Formula	Symmetry	System	Method	Remark	Result
Ti4Ni4GeSi3	Pm	+0.5% uniaxial strain along [100]	DFT-PBEsol	-	a-axis lattice constant 6.149 Å; unit cell dimension b 3.638 Å; c lattice constant 6.981 Å; density 6.200 g/cm3; average nearest-neighbor distance 2.386 Å; shortest Ti nearest-neighbour distance 2.563 Å
CoNi2Li	#123	-	WC	-	orbital moment m_orb of the most strongly magnetic element 0.088 Bohr magnetons
USnO4	I41/amd	-	DFT-PBEsol	without LO-TO splitting	ω_max(Γ) 665 cm^-1
Ba2SrHf3O9	#65	-	vdW-DF-C09	-	calculated energy gap 3.54 eV
N	#15	at 4 GPa	r2SCAN+D3(BJ)	-	average volume per atom 14.2 Å^3/atom
ScSbSe3	-	2D form	DFT-r2SCAN	doubtful	ionisation energy 6.55 eV
PdCo2RhO6	#146	R3 order with 100% unlike pairs	DFT-PBEsol	-	a-axis lattice constant 4.964 Å; c lattice constant 13.42 Å; density 7.363 g/cm3; average nearest-neighbor distance 1.915 Å
CaYLi2Sn2	#164	-	r2SCAN+SOC	-	average DOS within approximately ±0.2 eV of the Fermi level 0.416 states/eV per atom